Calculated properties

Compound	System	Functional	Remark	Result
bare TiN(100) surface	trihydrido(trimethylamine)aluminium adsorbed on a full inhibitor layer of butanethiol (bound by BuSH → C4H9S* + ½ H2; 5.6 per nm²), less one molecule per cell,, 1.78 nm² cell	optB88-vdW//r2SCAN+rVV10	not checked against measurements; its electronic state is in doubt; the adsorbed precursor has a lower state, perhaps behind a barrier; the reference layer relaxed to a lower form	molecular ΔE_ads (negative for binding) -0.51 eV
amorphous SiO2 with 4.1 OH per nm²	reaction [C8H17O3P]H* + Ru(EtCp)2 → [C8H17O3P]Ru(EtCp)* + EtCpH (Ru(EtCp)2 = bis(ethylcyclopentadienyl)ruthenium) at a full inhibitor layer of octylphosphonic acid (bound by OctPO3H2 + OH* → PC8H18O3* + H2O; 4.1 per nm²), less one molecule per cell,, 1.45 nm² cell	optB88-vdW//r2SCAN+rVV10	not checked against measurements; a higher saddle may lie on the way; from a constrained structure, not a true saddle; one patch of a glass that a learned potential made; the reference layer relaxed to a lower form; the slab has a lower form	ΔE_TS (vs. separated reactants) 2.00 eV; activation barrier relative to the adsorbed state 3.01 eV
bare W(110)	reaction [C2H5O]* + HfCl4 → Cl* + [C2H5O]HfCl3 at a full inhibitor layer of (3-aminopropyl)triethoxysilane (bound by APTES → SiC7H18NO2* + C2H5O*; 1.3 per nm²), 1.48 nm² cell, gas at 10 Pa	transition-state theory on rev-vdW-DF2//r2SCAN+rVV10	not checked against measurements; the reference layer relaxed to a lower form; with estimated vibrations	log10(net TOF / s⁻¹) at 150 °C, without competing reactions -9.0; log10(net TOF / s⁻¹) at 250 °C, without competing reactions -7.5; log10(net TOF / s⁻¹) at 350 °C, without competing reactions -6.5
a-HfO2 with a surface OH coverage of 6.7 per nm²	(cyclopentadienyl)trimethoxohafnium adsorbed on a full inhibitor layer of butanethiol (bound by BuSH + OH* → C4H9S* + H2O; 3.3 per nm²), less one molecule per cell,, 1.19 nm² cell	rev-vdW-DF2//r2SCAN+rVV10	not checked against measurements; one patch of a glass that a learned potential made	molecular ΔE_ads (negative for binding) -1.25 eV